Computed values

YTa3N6 (space group P21/m), point defect P_{N} (site 6 of 6), 1 in 24 by DFT-LDA (remark: doubtful: it includes the strain energy of another functional's geometry) → substitutional energy 4.04 eV
Zn4S2SeTe (space group I-4), neutral S-on-Se antisite, 32-atom cell by r2SCAN meta-GGA → calculated widest gap in the density of states around EF 2.011 eV, calculated gap between the highest occupied and lowest unoccupied levels 2.011 eV
MgFeSn2O6 (space group R3), neutral point defect Va_{Sn} (site 1 of 2), 40-atom cell by PBEsol+DMFT → largest paramagnetic-state d-shell local moment at long times 4.737 Bohr magnetons, max. instantaneous d moment 4.761 Bohr magnetons
CaCu4As2 (space group R-3m), Zn substituting for Cu (next to 4 As and 6 Cu), 1 in 16 by HSE06 hybrid DFT → average DOS within approximately ±0.4 eV of the Fermi level 0.118 states/eV per atom
Ag6Au (space group Fmmm) by r2SCAN meta-GGA → average DOS within approximately ±0.4 eV of the Fermi level 0.256 states/eV per atom
In3Se4 (space group R-3m), point defect Ir_{In} (6-fold site), 1 in 12 by HSE06+D3(BJ) → average DOS within approximately ±0.4 eV of the Fermi level 0.192 states/eV per atom
SrAg2Si2 (space group I4/mmm), neutral point defect Va_{Si}, 25-atom cell by DFT-LDA → average DOS within approximately ±0.4 eV of the Fermi level 0.353 states/eV per atom
TaPd2, (001) film, about 12 Å thick, with Pt for the outermost Pd by DFT-LDA → average DOS within approximately ±0.2 eV of the Fermi level 0.740 states/eV per atom